Simulation summary

r2SCAN gives a Ga atom (with a share of the trapped electrons; neighbours O at 1.84, 1.93 and 2.00 Å; nearest metal Zn at 2.55 Å; 1.54 Å from the defect) at an O vacancy (charge 0; the missing O was bonded to 2 Ga and 2 Zn; nearest metals Ga at 1.5 Å, Zn at 1.8 Å, Zn at 1.9 Å, Ga at 2.4 Å and Zn at 3.5 Å) in amorphous InGaZnO4 (cooled at 3 K/ps) (remark: such values missed their lab check; a learned potential made the glass) a nuclear quadrupole coupling constant C_Q of ⁷¹Ga of -18.0 MHz and an electric-field-gradient (EFG) asymmetry η of 0.80.